At the HSE06, as a correction to r²SCAN+rVV10 level, the (001) facet of LaPSe4 [#11] shows a HSE06-calculated ionization energy (IE) of 6.16 eV and an E_vac − E_CBM (HSE06, most stable face) of 4.30 eV.
According to HSE06, as a correction to r²SCAN+rVV10, the (021) facet of TlCd2InO6H4F2 [#1] has a HSE06-calculated ionization energy (IE) of 7.55 eV and an E_vac − E_CBM (HSE06, most stable face) of 4.73 eV.
At the HSE06, as a correction to r²SCAN+rVV10 level, the (0001) facet of TiBiSbO6 [#149] (against: CdTe) shows a HSE06-calculated ionization energy (IE) of 5.64 eV and a HSE06 electron affinity of 2.56 eV.
At the HSE06, with the vacuum from r²SCAN+rVV10 level, the (1-10) facet of MoWO6 [#2] shows a HSE06-calculated ionization energy (IE) of 8.91 eV and a HSE06 electron affinity of 5.73 eV.
According to HSE06, as a correction to r²SCAN, the (10-1) surface of NaSrCu2ScZrSe6 [P21] (against: TiO2) (remark: about 1.8 eV less on a face of like energy) has a HSE06-calculated ionization energy (IE) of 4.79 eV and a HSE06 electron affinity of 3.56 eV.
According to HSE06, as a correction to r²SCAN, the (010) facet of MoGa2O6 [#60] has a HSE06-calculated ionization energy (IE) of 7.23 eV and a HSE06 electron affinity of 4.12 eV.
At the HSE06, as a correction to r²SCAN+rVV10 level, the (100) facet of UPbO4 [#57] (atoms: as cut) shows a HSE06-calculated ionization energy (IE) of 3.75 eV and a HSE06 electron affinity of 0.62 eV.
At the HSE06, as a correction to r²SCAN+rVV10 level, the (100) facet of CuBF6 [#14] shows a HSE06-calculated ionization energy (IE) of 12.37 eV and an E_vac − E_CBM (HSE06, most stable face) of 9.82 eV.
At the HSE06, as a correction to r²SCAN+rVV10 level, the (100) surface of Cs2NaLi4SbTe2 [P4/nmm] (remark: a learned potential puts a cut that couldn't be used 0.23 J/m² lower) shows a HSE06-calculated ionization energy (IE) of 3.45 eV and an E_vac − E_CBM (HSE06, most stable face) of 1.66 eV.
At the HSE06, as a correction to r²SCAN+rVV10 level, the (001) surface of calcium ferrite-type CaAl2O4 [Pnma] (remark: about 2.4 eV less on a face of like energy) shows a HSE06-calculated ionization energy (IE) of 7.62 eV and a HSE06 electron affinity of 0.85 eV.
According to HSE06, as a correction to r²SCAN+rVV10, the (001) facet of Mo2W2CrO15 [#2] (remark: the crystal distorts in a learned potential) has a HSE06-calculated ionization energy (IE) of 9.70 eV and an E_vac − E_CBM (HSE06, most stable face) of 6.52 eV.
At the HSE06, as a correction to r²SCAN+rVV10 level, the (0001) facet of InNHF [#164] shows a HSE06-calculated ionization energy (IE) of 7.69 eV and an E_vac − E_CBM (HSE06, most stable face) of 4.86 eV.
According to HSE06, as a correction to r²SCAN+rVV10, the (001) facet of scheelite WSrO4 has a HSE06-calculated ionization energy (IE) of 8.34 eV and a HSE06 electron affinity of 2.28 eV.
According to HSE06, as a correction to r²SCAN+rVV10, the (010) facet of TlIn3O8H5F [#31] has a HSE06-calculated ionization energy (IE) of 9.08 eV and an E_vac − E_CBM (HSE06, most stable face) of 6.57 eV.
At the HSE06, with the vacuum from r²SCAN+rVV10 level, the (0001) facet of MgPb2CaTe2O12 [#147] shows a HSE06-calculated ionization energy (IE) of 10.16 eV and a HSE06 electron affinity of 7.03 eV.
At the HSE06, as a correction to r²SCAN+rVV10 level, the (100) facet of MgCs2GeTe2Se2 [#5] (remark: a learned potential puts a cut that couldn't be used 0.07 J/m² lower) shows a HSE06-calculated ionization energy (IE) of 5.26 eV and an E_vac − E_CBM (HSE06, most stable face) of 2.76 eV.